DFT results

ZnSrSbAs (I4/mmm) was studied in r2SCAN+rVV10, where its D_calc equals 5.84 g/cm3, its decomposition energy ΔEd (compound minus competing phases) equals 33 meV/atom, its cohesive energy (E_coh) equals 3.15 eV atom⁻¹ and its N(EF) equals 0.10 per eV per atom.
Sc2Ge2SeS4 (P-3m1) was studied in r2SCAN, where its magnetization M equals 0.00 Bohr magnetons per atom.
InV7O18 (C2) was studied in r2SCAN+U, where its D_calc equals 2.28 g/cm3 and its decomposition energy ΔEd (compound minus competing phases) equals 39 meV/atom.
Within r2SCAN, Hf2SiN4 (Fd-3m) is found to have a shear modulus G of 158 GPa and a modulus of elasticity of 392 GPa.
Within HSE06, MoAl6O12 (R-3) is found to have a ΔHf of -2.82 eV atom⁻¹.
CaY3Te4 (Pm-3m) was studied in r2SCAN+rVV10, where its volume per atom equals 29.4 Å3/atom.
BePtO3 (R-3c) was studied in HSE06, where its ΔHf equals -1.33 eV atom⁻¹.
Within r2SCAN, Al2Ba3Sb4 (Pnnm) (temperature: 300) is found to have a c-axis lattice thermal conductivity at 300 K from the Boltzmann transport equation with r2SCAN of 2.89 W m⁻¹ K⁻¹.
Tl2Mg2S3O12 langbeinite was studied in HSE06, where its static dielectric constant ε0 equals 10.6.
RuMo2Se4 (P-1) was studied in r2SCAN+rVV10, where its D_calc equals 6.81 g/cm3, its decomposition energy ΔEd (compound minus competing phases) equals -14 meV/atom and its cohesive energy (E_coh) equals 4.87 eV atom⁻¹.
Mg6B2N (P-6m2) was studied in PBEsol, where its ΔHf equals -0.23 eV atom⁻¹.
Within the Boltzmann equation for a metal (r2SCAN, scaled by Ziman's formula, with PBEsol's spin-orbit correction), TcTa (Pm-3m) (spin-orbit: if heavy) is found to have a ρph(77 K) from Ziman's formula (r2SCAN, with any SOC correction) of 0.48 μΩ cm.
Within r2SCAN, GaZn2CuTe4(110) (I-4) (remark: may be polar) is found to have a γ_surf of 0.40 J/m².
Within r2SCAN+U, CrPO4 (Cmmm) is found to have a ΔHf of -2.18 eV atom⁻¹.
Within r2SCAN, PdSr2 (Pnma) is found to have a D_calc of 4.77 g/cm3, a decomposition energy ΔEd (compound minus competing phases) of 51 meV/atom, a cohesive energy (E_coh) of 2.97 eV atom⁻¹ and a N(EF) of 0.38 per eV per atom.
CuTh2CaAs3Te (C2) (temperature: 300) was studied in r2SCAN, where its highest principal lattice thermal conductivity (LTC) at 300 K from an r2SCAN phonon BTE calculation equals 1.34 W m⁻¹ K⁻¹, its κL (avg., isotopically pure, 300 K, r2SCAN-BTE) equals 1.23 W m⁻¹ K⁻¹, its four-phonon contribution to the total scattering rate of heat-carrying phonons at 300 K (BTE, r2SCAN) equals 5.5 %, its Λ50 at 300 K (phonon BTE, r2SCAN) equals 28.2 nm, its lattice contribution to the thermal conductivity along a at 300 K (Boltzmann transport, r2SCAN functional) equals 1.33 W m⁻¹ K⁻¹ and its r2SCAN lattice thermal conductivity κL in the b direction at 300 K from the phonon Boltzmann equation equals 1.28 W m⁻¹ K⁻¹.
In the lab, ScS (Fm-3m) shows a formation enthalpy of -413 kJ/mol, or -2.14 eV/atom (NaCl type, 298 K). B1 scandium monosulfide was studied in r2SCAN+rVV10, where its ΔHf equals -2.15 eV atom⁻¹.
Within a fit to the RPA's screening (on r2SCAN's bands), RbSb3Se5 (P21/c) is found to have a range-separation parameter μ of 1.16 Å⁻¹.
PtCsBS3 (Cmcm) was studied in HSEsol, where its volume per atom equals 25.8 Å3/atom.
Ag2Mg3Sr (P6/mmm) was studied in r2SCAN, where its magnetization M equals 0.00 Bohr magnetons per atom.
Within r2SCAN, zinc germanium nitride (Pmc21) (temperature: 300) is found to have a highest principal lattice thermal conductivity (LTC) at 300 K from an r2SCAN phonon BTE calculation of 84.39 W m⁻¹ K⁻¹, a κL (avg., isotopically pure, 300 K, r2SCAN-BTE) of 80.65 W m⁻¹ K⁻¹, a four-phonon contribution to the total scattering rate of heat-carrying phonons at 300 K (BTE, r2SCAN) of 3.8 %, a Λ50 at 300 K (phonon BTE, r2SCAN) of 414.6 nm, a lattice contribution to the thermal conductivity along a at 300 K (Boltzmann transport, r2SCAN functional) of 84.39 W m⁻¹ K⁻¹ and a r2SCAN lattice thermal conductivity κL in the b direction at 300 K from the phonon Boltzmann equation of 59.91 W m⁻¹ K⁻¹.
Within HSE06, PdGe2O6 (P42/mnm) is found to have a calculated energy band gap of 2.69 eV.
HfSe2S (P21/m) was studied in vdW-DF-cx, where its magnetization M equals 0.00 Bohr magnetons per atom.
Within HSE06, Cu3CsO2 (P-3m1) is found to have a calculated Eg^dir of 2.97 eV, a D_calc of 4.36 g/cm3 and a decomposition energy ΔEd (compound minus competing phases) of -27 meV/atom.
Within r2SCAN, GaSiPN4 (R3) is found to have a bulk modulus B of 234 GPa.
Within r2SCAN, Ni4SiP7 (R3) is found to have a bulk modulus B of 152 GPa.
ordered Rb0.5K0.5Ni2CoO6 (C2/m) (temperature: 300) was studied in r2SCAN+U, where its r2SCAN+U Boltzmann-transport lattice thermal conductivity κl along the highest-κ direction at 300 K equals 59.72 W m⁻¹ K⁻¹, its directionally averaged isotopically pure lattice thermal conductivity κ_lat at 300 K from the Boltzmann transport equation with r²SCAN+U equals 40.37 W m⁻¹ K⁻¹, its Γ_4ph/Γ_total of heat-carrying phonons at 300 K (r2SCAN+U, BTE) equals 7.4 %, its phonon mean free path at 50% cumulative lattice thermal conductivity at 300 K (BTE, r2SCAN+U) equals 43.4 nm, its κph,a (300 K, r2SCAN+U BTE) equals 59.72 W m⁻¹ K⁻¹ and its b-axis κL at 300 K from the phonon BTE with r2SCAN+U equals 51.38 W m⁻¹ K⁻¹.
Within r2SCAN+rVV10, SnCaCs2Cl6 (P4) is found to have a ΔHf of -2.18 eV atom⁻¹.
Within r2SCAN, WV2Sr3O9 (P4/mmm) is found to have a magnetization M of 0.00 Bohr magnetons per atom.
Within r2SCAN, Sc2RuAl (Fm-3m) is found to have a shear modulus G of 46 GPa and a modulus of elasticity of 121 GPa.
Within r2SCAN, Cu2LiGe (Fm-3m) is found to have a D_calc of 6.91 g/cm3, a decomposition energy ΔEd (compound minus competing phases) of 16 meV/atom, a cohesive energy (E_coh) of 3.48 eV atom⁻¹ and a N(EF) of 0.23 per eV per atom.
Ti6Sb2O (P-3m1) was studied in r2SCAN, where its D_calc equals 6.34 g/cm3, its decomposition energy ΔEd (compound minus competing phases) equals 36 meV/atom and its N(EF) equals 0.84 per eV per atom.